Formula	Symmetry	Case	Functional	Remark	Result
InGaZnO4 (IGZO)	-	primary knock-on oxygen atom, layered, Ga/Zn-ordered structure, axes b < a < c, bonded to 1 Ga and 3 In, 182-atom cell at 0 K, kicked about 3° off [001], 56° from pointing at a bonded neighbour, on a line that passes 1.7 Å from the O atom 4.5 Å ahead	r2SCAN molecular dynamics	-	greatest kinetic energy of any other atom (after a recoil of 11.9 eV) 0.9 eV; greatest kinetic energy of any other atom (after a recoil of 14.3 eV) 1.1 eV; greatest kinetic energy of any other atom (after a recoil of 17.2 eV) 1.1 eV
indium gallium oxide (amorphous, 2 In per 1 Ga)	-	O atom (bonded to 2 In and 1 Ga; 3.19 Å from the defect) at an O vacancy with one H 2.6 Å away (charge -1; as H on metal; the missing O was bonded to 2 In and 1 Ga; the metals nearest to the vacant site are In at 1.4 Å, In at 1.9 Å, Ga at 2.2 Å, In at 3.4 Å and In at 3.4 Å)	r²SCAN	such values missed their lab check; a learned potential made the glass; metals trap two of the electrons, and in HSE06 such forms are almost never as stable as charge +1	quadrupole coupling C_Q of ¹⁷O 3.90 MHz; field-gradient asymmetry η 0.22
interstitial H near the interface of SiO2 on Si0.75Ge0.25(110) strained to Si	-	9.5 Å into the Si0.75Ge0.25 from interface 2, bonded to 2 Si at charge +1, bonded to 1 Si at charge -1	HISS	one site in one model; a metastable level in HSE06; the same calculation in HSE06 missed its lab check	transition level above valence band of Si0.75Ge0.25 (+1/0) 0.99 eV; transition level above valence band of Si0.75Ge0.25 (0/-1) 0.48 eV
isolated-molecule (gas-phase) reaction Ta(N(CH3)2)5 + CH3OH → Ta(N(CH3)2)4(CH3O) + HN(CH3)2	-	-	PBE0-D3(BJ)//ωB97X-D3(BJ)	the same calculation in ωB97M-V missed its lab check on activation energies	activation enthalpy at 298 K (from separated reactants, singlet path) -17.2 kJ/mol
Pt2Al3	P-3m1, #164	unsupported Ø 0.75 nm nanowire with [10-10] axial orientation, made, 20 atoms per repeat, as Al12Pt8	PBEsol + non-self-consistent spin-orbit coupling on rescaled r2SCAN geometries	partly reconstructed from the ideal cut; a lower structure may have been missed	calculated band gap 0.06 eV
SiI2* → SiI* + I* on Co/Si-terminated CoSi2(110)	-	-	RPBE//rev-vdW-DF2	an adsorbate has partly split	activation barrier from the adsorbed reactant 0.20 eV
Si (silicon)	-	Ge–Si complex (Ge_Si–Si_i), net spin 0 μB at charge +2 and 1 μB at charge +1	DD-r2SCAN	one charge is never the lowest (negative U)	transition level above valence band (+2/+1) 0.63 eV; transition level below conduction band (+2/+1) 0.52 eV
amorphous HfO2 with 6.7 F per nm²	-	surface Hf atom (bonded to 3 O and 3 F, and to O of the adsorbate; 2.7 Å below the adsorbate-free surface's top heavy atom) beside intact adsorbed iPrOH, coverage 0.84 per nm²	r2SCAN ΔSCF on r2SCAN+rVV10 geometries	its lab check passed, but had no case like this; one small patch, and a learned potential made the glass; the surface is metastable, as it has a lower form; a bond of the surface opens; less sure for a transition metal in a compound	core-level Hf 4f7/2 binding-energy shift (relative to the substrate's own line) 0.64 eV; initial-state part of the Hf 4f7/2 shift (relative to the substrate's own line) 0.44 eV; final-state (screening) part of the Hf 4f7/2 shift (relative to the substrate's own line) 0.20 eV
4H-SiC	P63mc	Be on Si's site, 4H polytype, charge -1, spin 1/2, on the hexagonal site of Si, about Cs symmetry, nucleus: C with 1 Be at 1.83 Å and 3 Si at 1.84 to 1.85 Å, 3.23 Å from the atom with the most spin	PBEsol on HSE06 geometries	-	isotropic ¹³C hyperfine coupling a 4.14 MHz; axial ¹³C hyperfine coupling b (A∥ = a + 2b) 3.57 MHz; net spin on the atom (in its Voronoi cell) 0.033 electrons
gas-phase ligand exchange between IrH3F3 and AlH3 to form IrH4F2 and AlH2F	-	-	PW6B95-D3(BJ)//ωB97X-D3(BJ)	not checked against measurements; a species has a lower, rearranged form; strong spin-orbit coupling is left out; a species is a high-lying quartet, not what would really form	reaction enthalpy at 298 K -193.6 kJ/mol
SiO2 (silica)	P4_12_12, #92	cleavage along the (001) plane, α-cristobalite structure, cut between atomic planes 0.79 Å apart, with O outermost on both sides, reconstructed in a cell of 4.97 × 9.94 Å	PBEsol on rescaled r2SCAN geometries	not checked against measurements; may depend on the slab's thickness; the slab may have begun to change phase, so it may depend on the thickness	relaxed work of separation (both faces together, for the lowest structure found in r2SCAN) 1.34 J/m²
thermal ALD of Ni on Ni(111) using NiCl2 and Si2H6	-	doses: 10 Pa for 2 s then 100 Pa for 10 s, with 5 s purges	a mean-field microkinetic model on r2SCAN+rVV10//rev-vdW-DF2 (worse than guessing on published processes)	this model missed its lab check; growth may be false or begin too cold, as the functionals may put it too far downhill; some by-products' volatility is assumed	lowest temperature of the ALD window (scanned from 50 to 400 °C) 225 °C; highest temperature of the ALD window (scanned from 50 to 400 °C) 400 °C
InP (indium phosphide)	-	In-on-P antisite defect, charge +2, spin 1, about C3v symmetry, nucleus: P with 4 In at 2.55 to 2.56 Å, 8.15 Å from the atom with the most spin, mean of 3 alike	PBEsol on HSE06 geometries	the ground state is unsure	net spin on the atom (in its Voronoi cell) 0.014 electrons
Al3Sc	Pm-3m	L12 structure, under a constant hydrostatic pressure of 8 GPa, in tension along [111], other stresses relaxed, stress and strain counted from the hydrostatic state	PBEsol	-	true tensile stress (at 1% tensile strain) 2.38 GPa; true tensile stress (at 2.5% tensile strain) 5.62 GPa; true tensile stress (at 5% tensile strain) 10.3 GPa; true tensile stress (at 7.5% tensile strain) 14.1 GPa; true tensile stress (at 10% tensile strain) 17.4 GPa; true tensile stress (at 12.5% tensile strain) 20.1 GPa
AlN(0001) surface with three F atoms per four surface Al atoms	-	surface Al atom (bonded to F and 3 N; 1.7 Å below the adsorbate-free surface's top heavy atom) beside intact adsorbed BCl3, coverage 1.00 per nm²	r2SCAN ΔSCF on r2SCAN+rVV10 geometries	its lab check passed, but had no case like this; the slab has an unscreened polarization field; a bond of the surface opens	final-state (screening) part of the Al 2p3/2 shift (relative to the substrate's own line) 0.41 eV
amorphous HfO2 film on amorphous InGaZn4O7	-	O atom (bonded to 1 H at 0.98 Å, 2 Zn at 1.96 to 2.05 Å and 1 Hf at 2.31 Å; bonded to the added H; 0.8 Å into the amorphous InGaZn4O7 from the interface) at an O vacancy with added 2 H (charge +4; 0.5 Å into the amorphous InGaZn4O7 from the interface) in a stack	HSE06	one small model of the interface; includes a wider rearrangement of the stack; an unsure alignment; atoms move off their sites; the passivant doesn't stay bonded at the defect; the defect has rebonded away from its first site	intrinsic-atomic-orbital (IAO) charge of O (ground state) -0.98 e
AlN:Ca,Ti (8.33 and 8.33 cat%, respectively), layered hexagonal structure with the layers fixed flat	-	clamped to the wurtzite phase's (0001) plane at +2% biaxial strain, one quasi-random Al40Ca4Ti4N48 cell	r2SCAN+rVV10	not checked against measurements	lattice constant a 3.244 Å; lattice constant c 4.375 Å
N(CH3)4⁺-assisted Ge–Si cleavage by aqueous OH⁻ in the GeH(OH)2-SiH3 model of SiGe	-	3 further explicit waters, etchant at 1 mol/L, its parts already together, associative path	ωB97M-V/C-PCM//B3LYP-D4	this method missed its lab check; the change with temperature is unreliable; ωB97M-V's barriers for Ge and SiGe are far above those from measured etch rates	log10 of the Eyring rate per bond in s⁻¹ (80 °C, 1 mol/L of preassociated etchant) 2.7
ordered Ga0.75Al0.25P	P-43m, #215	Cd atom occupying an Al lattice site, an ordered alloy	HSE06	-	distance from the Cd atom to its nearest neighbour, P (charge 0) 2.47 Å; displacement of the Cd atom from the lattice site (charge 0) 0.05 Å; distance from the Cd atom to its nearest neighbour, P (charge -1) 2.49 Å; displacement of the Cd atom from the lattice site (charge -1) 0.01 Å
amorphous 3:2:1 indium-gallium-zinc oxide	-	Ga atom (bonded to 5 O; 3.42 Å from the defect) at interstitial H (charge -1; as H on metal; nearest metals In at 1.8 Å, Ga at 2.5 Å, Zn at 2.7 Å, In at 3.0 Å and Ga at 3.1 Å)	r²SCAN	such values missed their lab check; a learned potential made the glass; usually not the lowest form at this charge; the sign means little, as η is near 1	quadrupole coupling C_Q of ⁷¹Ga 29.3 MHz; field-gradient asymmetry η 1
pristine copper (100) substrate	-	C atom (bonded to 3 H and Si; one of 3 alike) of intact adsorbed SiMe3Cl, coverage 0.99 per nm²	r2SCAN on r2SCAN+rVV10 geometries	the hole is probably overscreened in this small cell	Bader charge of C (with the core hole, counting its charge) -1.47 e; adsorbate's gain of Bader electrons with the core hole (which overstates the charge transfer) 0.32
bare cubic TaN(100), distorted	-	Cl atom (bonded to 2 Ta of the surface) of reacted SiCl2 (split into ClSi (on N and Ta) and Cl (on Ta)), coverage 0.65 per nm²	r2SCAN+rVV10	the thin slab distorts; the surface is metastable, as it has a lower form; includes a rearrangement of the slab; other products may be lower	shortest bond length Cl-Ta (to the surface) 2.62 Å; longest bond length Cl-Ta (to the surface) 2.66 Å; height above the adsorbate-free surface's top heavy atom 1.8 Å
beta-gallium oxide	C2/m, #12	interstitial N atom, neutral, 1 unpaired electron, averaged over directions	PBEsol (partly with r2SCAN force constants) + T-matrix and Boltzmann transport	the same calculation in r2SCAN missed its lab check; leaves out scattering by the defect's spin or reorientation	threshold defect concentration (lowering the lattice thermal conductivity at 300 K by 10%) 8.9e+19 cm⁻³
an extra La atom in amorphous Ti47N33O20	-	relaxed from the largest voids, mean over sites	PBEsol on r2SCAN geometries	the same calculation in r2SCAN missed its lab check; a learned potential made the glass; other atoms move most in some hops; the glass settled further at some sites; single hops understate the barrier to diffusion	barrier of the easiest single hop 1.68 eV; solution energy at the easiest hop's saddle (against bulk La) 0.24 eV
germanium dangling bond back-bonded to three oxygen atoms near the interface of GeO2 with Ge(110)	-	2.0 Å into the amorphous GeO2 from interface 2, total charge 0, reaction: Ge• + H2 → Ge-H + H	r2SCAN + harmonic transition-state theory	one path at one site in one model; an end point may not be fully relaxed; only H's modes are counted; no tunnelling; not checked against measurements	kinetic isotope effect on the forward rate, hydrogen over deuterium (at 125 °C) 3.7; kinetic isotope effect on the forward rate, hydrogen over deuterium (at 400 °C) 2.5
CH3CH2I* → CH2CH2I* + H* on Mo(110) precovered with 8.9 Cl/nm²	-	1.12 nm² cell	RPBE//rev-vdW-DF2	the barrier may be too high, as the path starts above the reactants' lowest state; the layer rearranges into a higher form than its reference, and a lower one may exist; the reactant is unbound in this method, so this means little	activation barrier from the adsorbed reactant 2.53 eV
gaseous ZnEt(NH2)	-	name: amido(ethyl)zinc	binary-encounter-Bethe (BEB) theory on G0W0 levels//ωB97X-D3(BJ)	not checked against measurements	electron energy at the peak of the ionization cross section 81 eV
clean (001) facet of m-WO3	-	ligand transfer O* + Hacac → O-H* + acac*, which hands acac to a top W atom (originally bonded to 5 O), 1.08 nm² cell	r2SCAN+rVV10	-	zero-point correction to the adsorption energy before reaction 0.04 eV
Si at the Σ3 (111)[1-10] symmetric tilt grain boundary in bcc Ta	-	one solute atom per 0.76 nm²	r²SCAN	not checked against measurements; the host has moments that may be an artifact	free-surface segregation energy from a substitutional site in bulk Ta (negative if bound) (solute left where the cleavage finds it) -1.44 eV
Zn at the coincidence interface of Mo(110) with β-Si3N4(0001)	-	one solute atom per 1.05 nm², matched at 15:2 surface cells, rotated by 19.5°, Si3N4 strained by 3.6% and 1.5%	RPBE	the same calculation in r2SCAN missed its lab check; an idealized interface, with no sites tried inside the Si3N4; the fracture surfaces are metastable	Rice-Wang change in the work of separation per solute atom (negative if embrittling) (solute on the Mo fracture surface) -0.37 eV
the reaction MoNBr2* → MoBr2* + N* on Mo/N-terminated β-Mo2N(001)	-	-	rev-vdW-DF2	a lower path, on which other bonds change too, may exist; a much lower path may exist	Mo-N distance in the transition state (breaking bond) 2.44 Å; magnitude of the transition state's imaginary frequency (rigid slab) 133 cm-1; net Bader charge on the adsorbate in the transition state -1.43 e; zero-point correction to the forward barrier -0.05 eV
one N atom on free-standing graphene with a divacancy whose 4 rim atoms each carry one H	-	-	r2SCAN+rVV10	barely checked against measurements; a lower state that displaces an atom of the sheet isn't counted	binding energy (at its deepest site, against the free atom, positive if bound) 1.66 eV; energy relative to ½ N2 (at its deepest site) 3.12 eV; energy relative to an adatom on the pristine sheet (at its deepest site) -1.20 eV